First-principles data

compound & space group & system & theory & remark & result \\
\hline
ScLaO₃ & P3m1, no. 156 & - & LDA & - & harmonic average of the effective mass of holes over crystal directions 2.048 m0 \\
ScZnAlO4 & R3m & -1% biaxial strain in the (0001) plane & vdW-DF-cx & doubtful & harmonic average of the effective mass of holes over crystal directions 1.964 m0 \\
ordered Ge₁.₅Si₁.₅N₄ & P6̄, no. 174 & - & GGA-PBE & doubtful & harmonic average of the effective mass of holes over crystal directions 4.541 m0 \\
Cs4BiNbCl12 & R-3m & - & GGA-PBE & - & harmonic average of the effective mass of holes over crystal directions 3.353 m0 \\
Sc₄YBN₆ & P3m1, no. 156 & on the lattice of YGa4BN6 & GGA-PBEsol & - & harmonic average of the effective mass of holes over crystal directions 1.638 m0 \\
SiO₂ & Pna2₁, no. 33 & +3% biaxial strain in the (001) plane & PBE+D3(BJ) & doubtful & harmonic average of the effective mass of holes over crystal directions 1.786 m0 \\
Ga3AlP4 & R3m & -1.2% biaxial strain in the (0001) plane & GGA-PBE & - & harmonic average of the effective mass of holes over crystal directions 0.273 m0; strain energy per atom 3.739 meV/atom; average in-plane stress (tensile positive) -2.312 GPa \\
TiSnSr₂O₆ & P4/mmm, no. 123 & - & GGA-PBEsol & doubtful & harmonic average of the effective mass of holes over crystal directions 1.086 m0 \\
NbTaLi₂O₆ & C2, no. 5 & +3.6% uniaxial strain along [010] & GGA-PBEsol & - & harmonic average of the effective mass of holes over crystal directions 1.432 m0; strain energy per atom 7.394 meV/atom; stress along the uniaxial loading direction (positive for tension) 5.970 GPa \\
TiSiO₄ & F4̄3m, no. 216 & - & GGA-PBE & doubtful & harmonic average of the effective mass of holes over crystal directions 1.675 m0 \\
ordered MoSe₀.₅Te₁.₅ & P3m1, no. 156 & - & LDA & - & harmonic average of the effective mass of holes over crystal directions 1.762 m0 \\
GaAl₅N₆ & P4/mmm, no. 123 & - & LDA & doubtful & harmonic average of the effective mass of holes over crystal directions 0.605 m0 \\
AlSc₂In₃N₆ & P31m, no. 157 & - & r²SCAN & doubtful & harmonic average of the effective mass of holes over crystal directions 0.656 m0 \\
Ca3Ga2O5Cl2 & I4/mmm & - & PBE+D3(BJ) & - & harmonic average of the effective mass of holes over crystal directions 1.431 m0 \\
Al₃P₂As & I4̄m2, no. 119 & - & optB88-vdW & - & harmonic average of the effective mass of holes over crystal directions 0.310 m0 \\
cubic perovskite AlBiO3 & Pm-3m & - & vdW-DF & doubtful & harmonic average of the effective mass of holes over crystal directions 1.402 m0 \\